DFT results

DFT-r2SCAN predicts that SrMg2In3 [P63/mmc] has a calculated energy band gap of 0.00 eV.